Computed values

| compound | space group | case | method | remark | result |
|---|---|---|---|---|---|
| In$_2$TlAl$_2$Sb$_5$ | Imm2, no. 44 | 1.5 GPa | PET-OMat-S (machine-learned potential) | - | frequency of the lowest Γ-point optical mode (negative values denote imaginary frequencies) 21.34 cm⁻¹ |
| Cd$_2$Ga$_2$O$_5$ | R3m, no. 160 | in the unit cell of Cd$_2$In$_2$O$_5$ | MACE-MPA-0 (machine-learned potential) | - | frequency of the lowest Γ-point optical mode (negative values denote imaginary frequencies) -170.6 cm⁻¹ |
| WRu3Si4 | R3 | - | hybrid DFT (HSE06) | - | frequency of the lowest Γ-point optical mode (negative values denote imaginary frequencies) 138.1 cm⁻¹ |
| Ti$_4$MoWAl$_6$ | C2/m, no. 12 | uniaxial strain ∥ [010]: +0.8% | DFT (r2SCAN) | - | frequency of the lowest Γ-point optical mode (negative values denote imaginary frequencies) 121.5 cm⁻¹ |
| zinc monoxide (ZnO) | P6$_3$mc, no. 186 | - | rigid-ion Morse (force field) | - | frequency of the lowest Γ-point optical mode (negative values denote imaginary frequencies) 30.32 cm⁻¹ |
| LaYCu$_2$Ga$_6$ | Amm2, no. 38 | - | hybrid DFT (HSE06) | - | frequency of the lowest Γ-point optical mode (negative values denote imaginary frequencies) 75.78 cm⁻¹ |
| K$_3$Ta$_2$BiO$_9$ | P$\bar{3}$m1, no. 164 | ε$_{biax}$ = +1.5% in the (0001) plane | HISS | - | frequency of the lowest Γ-point optical mode (negative values denote imaginary frequencies) 137.2 cm⁻¹ |
| In$_3$AlP$_3$Sb | R3m, no. 160 | - | DFT (r2SCAN) | - | frequency of the lowest Γ-point optical mode (negative values denote imaginary frequencies) 35.19 cm⁻¹ |
| SrCu | R$\bar{3}$m, no. 166 | - | PET-MAD-S 1.6 (machine-learned potential) | - | frequency of the lowest Γ-point optical mode (negative values denote imaginary frequencies) 72.29 cm⁻¹ |
| NiCu$_4$ | I4/m, no. 87 | ε$_{biax}$ = -1.2% in the (001) plane | DFT (r2SCAN) | - | frequency of the lowest Γ-point optical mode (negative values denote imaginary frequencies) 171.7 cm⁻¹ |
| In$_3$Ga$_2$AlAs$_6$ | P3m1, no. 156 | - | DFT-PBEsol | - | frequency of the lowest Γ-point optical mode (negative values denote imaginary frequencies) 30.11 cm⁻¹; average lattice thermal conductivity at 300 K 11.99 W m⁻¹ K⁻¹; κ$_{lat}$ ⊥ c at 300 K 13.85 W m⁻¹ K⁻¹; Tr(κ$_L$)/3 at 300 K with zero isotopic mass variance 12.05 W m⁻¹ K⁻¹ |
| In$_2$AlPSb$_2$ | P3m1, no. 156 | - | PET-OMat-S (machine-learned potential) | - | frequency of the lowest Γ-point optical mode (negative values denote imaginary frequencies) 31.58 cm⁻¹ |
| Ti$_2$ZnIn | P4/mmm, no. 123 | - | hybrid DFT (HSE06) | - | frequency of the lowest Γ-point optical mode (negative values denote imaginary frequencies) 139.2 cm⁻¹ |
| CsNa$_2$BN$_2$ | I4/mmm, no. 139 | - | PET-MAD-S 1.6 (machine-learned potential) | - | frequency of the lowest Γ-point optical mode (negative values denote imaginary frequencies) 102.7 cm⁻¹ |
| Hf$_2$WCu | P4/mmm, no. 123 | - | DFT-PBEsol | - | frequency of the lowest Γ-point optical mode (negative values denote imaginary frequencies) 95.93 cm⁻¹ |
| 2H-NbS2 | P63/mmc | - | GFN1-xTB (tight binding) | doubtful: it relaxed to a cell whose proportions differ from the given one's by over 8% | frequency of the lowest Γ-point optical mode (negative values denote imaginary frequencies) -30.50 cm⁻¹ |
| HfV$_2$O$_4$ | I4$_1$/amd, no. 141 | - | DFT (r2SCAN) | - | frequency of the lowest Γ-point optical mode (negative values denote imaginary frequencies) 39.42 cm⁻¹ |
| SrLaAsS | R3m, no. 160 | sheared by +5.4% between the [11$\bar{2}$0] and [0001] axes | r2SCAN+D3(BJ)-ATM | - | frequency of the lowest Γ-point optical mode (negative values denote imaginary frequencies) 90.05 cm⁻¹ |
| Cd$_4$HgS$_2$Se$_3$ | R3m, no. 160 | - | PET-OMAD-S (machine-learned potential) | - | frequency of the lowest Γ-point optical mode (negative values denote imaginary frequencies) 19.63 cm⁻¹ |
| ordered AlP$_{0.125}$As$_{0.875}$ | R3m, no. 160 | - | DFT-PBEsol | - | frequency of the lowest Γ-point optical mode (negative values denote imaginary frequencies) 36.34 cm⁻¹; mean electronic dielectric constant ε$_∞$ 9.347; average lattice thermal conductivity at 300 K 47.24 W m⁻¹ K⁻¹; κ$_{lat}$ ⊥ c at 300 K 51.76 W m⁻¹ K⁻¹; phonon thermal conductivity along the c-axis at 300 K 38.20 W m⁻¹ K⁻¹; Tr(κ$_L$)/3 at 300 K with zero isotopic mass variance 47.24 W m⁻¹ K⁻¹ |
| Sr2CuZnO4 | P4/mmm | +2% biaxial strain in the (001) plane | DFT (r2SCAN) | - | frequency of the lowest Γ-point optical mode (negative values denote imaginary frequencies) 25.37 cm⁻¹ |
| rhombohedral Bi2Se3 | R-3m | +2.4% uniaxial strain along [11-20], other dimensions held | r2SCAN+D3(BJ) | - | frequency of the lowest Γ-point optical mode (negative values denote imaginary frequencies) 37.62 cm⁻¹ |
| gallium sesquioxide (Ga$_2$O$_3$) | Pbcn, no. 60 | uniaxial strain ∥ [001]: +1% | DFT-PBEsol | - | frequency of the lowest Γ-point optical mode (negative values denote imaginary frequencies) 133.2 cm⁻¹ |
| PbSiO3 | Pm-3m | - | hybrid DFT (HSE06) | - | frequency of the lowest Γ-point optical mode (negative values denote imaginary frequencies) 125.0 cm⁻¹ |